monoclinic C5Si4Ti in Cm, P atom occupying a Si lattice site (P_Si) (site 4 of 4), 1 in 12 by rev-vdW-DF2 (remark: doubtful) -> cell spin magnetic moment 0.253 μB, largest local magnetic moment (spin contribution) 0.044 μB